First-principles data

monoclinic NiMnPd6S8 (P2/m), +1% uniaxial strain along [100] | DFT (PBEsol) | average volume per atom: 16.6 Å³ per atom
orthorhombic Ga2Al2ScN5 (Imm2) | r2SCAN meta-GGA | calculated energy gap: 3.04 eV
orthorhombic Bi4Mg2CaBa (Imma) | BEEF-vdW (remark: doubtful: it includes the strain energy of another functional's geometry) | ΔE_f: -0.54 eV atom⁻¹
monoclinic AlIn2Sb3 (Cm) | mBJ | electron effective mass m*: 0.07 m_e